Computed values

Calculations on MoO₂Cl₂ on TiN(111) with the next N layer replaced by a full layer of O (coverage 1.08 per nm², intact) with vdW-DF2 (remark: an idealized termination; a bond of the surface opens) yield a d_min(O_ads-Ti_surf) of 1.88 angstrom.